First-principles data

Compound & Symmetry & Method & Atomic volume [Å^3/atom] \\
\hline
rubidium sodium selenide (RbNaSe) & #216 & r²SCAN & 35.9 \\
WMoC & P3m1 & WC & 12.3 \\